- amorphous Si3N4, surface groups: 4.3 NH2/nm² + 4.3 NH/nm², WCl5 adsorbed on a full inhibitor layer of acetic acid (bound by AcOH + NH2* → C2H3O2* + NH3; 4.3 per nm²), less one molecule per cell,, 1.16 nm² of surface per supercell: r2SCAN+rVV10 (remark: one patch of a glass that a learned potential made; the slab has a lower form) closest W···O contact, W of the molecule to O of an inhibitor 2.08 angstrom, vertical distance of the precursor's W above the undisturbed layer's highest heavy atom 1.4 angstrom, adsorbate net charge from Bader analysis -0.10 e